Calculations on Ca₂YCu₂ (P4/mbm, no. 127) with DFT (r2SCAN) yield a ΔH_f of -0.06 eV atom⁻¹.
With DFT (r2SCAN), we obtain for Zr4AuInN2 (P-6m2) a ΔH_f of -1.22 eV atom⁻¹.
With r2SCAN+rVV10, we obtain for LiScIn₂I₆ (R3, no. 146) a ΔH_f of -1.01 eV atom⁻¹.
With DFT (r2SCAN), we obtain for CrFeP₂ (Pmc2₁, no. 26) a ΔH_f of -0.47 eV atom⁻¹.